compound	symmetry	system	theory	result
stannite Cu2ZnGeS4	I-42m	Cr substituting for Ge, 1 in 5	HSE06	lattice constant a 5.310 Å; lattice constant c 10.69 Å; mean distance from the doped site to its 4 nearest neighbours 2.225 Å; change in volume per atom -0.313 %
zincblende CdSe	-	point defect Hg(Cd), 1 of 16 replaced	r2SCAN	lattice constant a 6.137 Å; mean distance from the doped site to its 4 nearest neighbours 2.678 Å; change in volume per atom 0.168 %